Calculated properties

Task: estimate the HSE06 result for a carbon–zinc defect pair (CO–ZnAl) in alpha-aluminum(III) oxide (charge -1, spin 1, about C1 symmetry, nucleus: Zn with 4 O at 1.95 to 2.16 Å and 1 C at 2.14 Å, part of the defect, 2.14 Å from the atom with the most spin).
Answer: C_Q(⁶⁷Zn) 13.6 MHz, asymmetry of the EFG tensor 0.25, atomic spin population (Voronoi partitioning) 0.086 electrons, s contribution to the site's PAW-sphere spin magnetisation 0.015 electrons, p contribution to the site's PAW-sphere spin magnetisation 0.025 electrons and d-projected spin magnetization within the atom's PAW sphere 0.041 electrons

Task: estimate the r2SCAN+rVV10 result for the etch step *NH + HI(g) → I (on 1 Al) + *NH-H (HI splitting its H-I bond) on AlN(10-10) surface passivated with one fluorine atom on every top-layer aluminum and one hydrogen atom on every top-layer nitrogen (cell area 0.93 nm²) (remark: so low a frequency is only rough).
Answer: TS imaginary frequency (lower bound) 158 cm-1

Q: What does DD-PBE0 on HSE06 geometries give for Zn on Si's site next to interstitial Na in diamond cubic Si (Fd-3m) (charge 0, spin 1/2, about Cs symmetry, nucleus: Si with 4 Si at 2.33 to 2.35 Å, 3.86 Å from the atom with the most spin) (remark: probably depends on the cell's size)?
A: The atomic spin population (Voronoi partitioning) is 0.025 electrons.

Task: estimate the ωB97M-V//ωB97X-D3(BJ) result for the gas-phase dissociative electron attachment e⁻ + MnCp(CO)(PF3) → Mn(CO)(PF3)⁻ + Cp (remark: not checked against measurements; the double hybrid and the other functionals disagree; a ground state's spin is unsure; spin-contaminated).
Answer: thermochemical threshold at 0 K 2.73 eV

Q: What does rev-vdW-DF2 give for an ordered monolayer of the carboxylic acid C9H18O2 (R-COOH → RCOO* + ½ H2, R = octyl) on pristine (111) facet of Rh (coverage 5.36 molecules nm⁻², 1 per surface cell) (remark: this kind of calculation missed its lab check)?
A: The monolayer height, measured from the uncoated surface's highest atom to the molecules' highest atom with H omitted is 12.9 angstrom.

Task: estimate the r2SCAN result for a phosphorus–vacancy defect pair (PSi–VSi) in zinc-blende Si0.5Ge0.5 (atomically ordered alloy, net magnetization 1 μB/cell (q = 0), 2 μB/cell (q = -1)) (remark: the spin is unsure; the same atoms are lower as another defect; such energies were too low in their lab check).
Answer: classical (Franck-Condon) emission energy for radiative electron capture at charge 0 0.38 eV, Franck-Condon photoionization energy for electron release from charge -1 0.52 eV, E_em for hole capture at q = -1 (vertical, if radiative) 0.26 eV and vertical photoionisation energy for hole release from charge state 0 0.39 eV

Q: What does HSE06 on r2SCAN geometries give for InSb (F-43m) with Sn replacing 6.25% of the In atoms (9.0×10²⁰ cm⁻³) (periodic dopant array, charge state q = 0, cell fixed to the undoped r2SCAN+rVV10 lattice, no SOC) (remark: not checked against measurements)?
A: The impurity potential seen by electrons 0.72 eV from E_C at a crystal momentum transfer of 0.96 Å⁻¹ (rms matrix element × V_cell) is 100 eV Å³.

Q: What does PBEsol give for the band of the bend of OH bonded to Si (the lower in wavenumber of 2 such; 4 modes per cell) at the reacting site before the step O-H* + SiMe3Cl → O-SiMe3* + HCl on amorphous SiO2 with a surface OH density of 4.1 nm⁻² (1.5 nm² surface cell) (remark: not checked against measurements; one small patch, and a learned potential made the glass)?
A: The IR intensity per cell with the field normal to the surface is 72 km/mol.

Q: What does HSE06 on r2SCAN geometries give for an In atom (bonded to 6 O at 2.11 to 2.41 Å) in amorphous In-Ga-Zn oxide (In:Ga:Zn = 3:1:1) (defect-free, quenched sample 6) (remark: such values missed their lab check, which had only other elements; a learned potential made the glass)?
A: The ¹¹⁵In C_Q is -101 MHz.

Task: estimate the r2SCAN ΔSCF on r2SCAN+rVV10 geometries result for a surface Co atom (bonded to 9 Co, and to Cl of the adsorbate; 0.1 Å above the adsorbate-free surface's top heavy atom; one of 6 alike) beside intact adsorbed TiCl4 on pristine cobalt (0001) substrate (coverage = 1.19/nm2) (remark: its lab check passed, but had no case like this; about the mean of a spin-split line).
Answer: XPS chemical shift of Co 2p3/2 from the substrate component -0.20 eV, Co 2p3/2 core-level shift excluding final-state screening, relative to the same line of the substrate -0.17 eV and final-state contribution to the Co 2p3/2 core-level shift relative to the substrate peak -0.03 eV

Task: estimate the optB88-vdW//rev-vdW-DF2 result for SiHBr* → SiH* + Br* on the Si-terminated Mo5Si3(110) surface (remark: the same calculation in rev-vdW-DF2 missed its lab check).
Answer: forward barrier E_a,fwd, referenced to the adsorbed reactant 0.55 eV

Task: estimate the TASK result for an O vacancy with added NH near the interface of orthorhombic Hf0.5Zr0.5O2(100) on amorphous Al2O3 (in the amorphous Al2O3, 0.7 Å away from interface 1) (remark: one site in one model; the same calculation in HSE06 missed its lab check).
Answer: trap level E_t(+2/+1) referenced to E_V of orthorhombic Hf0.5Zr0.5O2 0.61 eV and trap level E_t(+1/0) referenced to E_V of orthorhombic Hf0.5Zr0.5O2 1.42 eV

Q: What does G0W0@ωB97X-D3(BJ)//ωB97X-D3(BJ) give for gaseous BMeCl (name: chloro(methyl)boron) (remark: not checked against measurements)?
A: The electron binding energy of occupied level 7, numbered downward from the highest with degenerate levels taken together is 14.9 eV, the electron binding energy of occupied level 8, numbered downward from the highest with degenerate levels taken together is 15.1 eV, the electron binding energy of occupied level 9, numbered downward from the highest with degenerate levels taken together is 16.3 eV, the electron binding energy of occupied level 10, numbered downward from the highest with degenerate levels taken together is 16.7 eV, the electron binding energy of occupied level 11, numbered downward from the highest with degenerate levels taken together is 23.3 eV and the electron binding energy of occupied level 12, numbered downward from the highest with degenerate levels taken together is 26.0 eV.

Task: estimate the LAK ΔSCF on r2SCAN geometries result for an Al atom (bonded to 4 O at 1.70 to 1.79 Å; bonded to the added O; 2.8 Å into the amorphous Al2O3 from the electrode's outer plane) at interstitial O (1.7 Å into the amorphous Al2O3 from the electrode's outer plane) in a stack of TiN(001)/amorphous Al2O3/TiN(001) with an excess of 5.2 O atoms nm⁻² (remark: atoms' shifts narrowly missed their lab check; one small model of the interface; the stack has a lower, rebuilt form; includes a wider rearrangement of the stack; atoms move off their sites; the oxide's binding energies are probably too high).
Answer: Al 2p XPS peak position in binding energy (E_F = 0, calibrated to one measured peak) 73.39 eV

Q: What does PBEsol on HSE06 geometries give for a hafnium–nitrogen defect pair (HfY–NO) in bixbyite yttrium sesquioxide (charge +1, spin 1/2, on the Y site with 6 O at a mean 2.28 Å, about C1 symmetry, nucleus: O with 4 Y at 2.24 to 2.32 Å, 3.04 Å from the atom with the most spin)?
A: The a_iso(¹⁷O) is -1.71 MHz, the ¹⁷O dipolar hyperfine coupling T (A∥ = a_iso + 2T) is -3.20 MHz, the ¹⁷O C_Q is -0.62 MHz and the atomic spin population (Voronoi partitioning) is 0.019 electrons.

Q: What does r2SCAN+rVV10 on rev-vdW-DF2 geometries give for an ordered monolayer of the thiol C12H26S (R-SH → RS* + ½ H2, R = dodecyl) on bare Nb(110) (4.34 molecules per nm², 1 per cell) (remark: this kind of calculation missed its lab check; such changes were mostly too negative)?
A: The ΔWF upon coating is -2.28 eV.